Compound; Space group; Case; Method; Remark; Result
tetragonal Sr2Ir2GaGe; P4mm, #99; Zn_Ge defect, 1-in-4 replacement; DFT-PBEsol; -; substitution energy 1.17 eV
tetragonal Zr4MoIr3; I4/mmm, #139; neutral Ir_Zr defect, pure-element reservoirs, 32-atom supercell; PET-OMat-S (machine-learned potential); -; defect formation energy 1.93 eV
Ga8TaTe7; P-3m1; far pair; r2SCAN+D3(BJ); -; shortest distance between the two Ta atoms 4.697 Å
orthorhombic Mg6Pd5Sn; Immm, #71; -; PET-OMAD-S (machine-learned potential); doubtful: it relaxed to a cell whose proportions differ from the given one's by over 8%; energy of formation -0.60 eV per atom
rhombohedral Ti2PtNiSi2; R3m, #160; Nb_Ti defect (10-fold site), 1-in-8 replacement; r2SCAN+SOC; -; "computed widest gap near the Fermi level 0.845 eV; computed gap between filled and empty levels 0.000 eV"
trigonal Ni2In3; P-3m1, #164; Bi_In defect (11-fold site), 1-in-18 replacement; DFT-HSE06; doubtful: the average over energy may be far from the value at the Fermi level itself, and can even change the other way; density of states within about 0.4 eV of the Fermi level 0.263 states/eV per atom
tetragonal U2Fe2Sn (100); P4/mbm, #127; 10.8 Å thick film; DFT-PBEsol; -; "mean distance to the nearest neighbour 2.525 Å; distance between the film's outermost nuclei 8.983 Å; shortest distance between two atoms 2.469 Å"
hexagonal TiSe (11-20); P-6m2, #187; 10.1 Å thick film; DFT-r2SCAN; -; surface energy 1.28 J/m²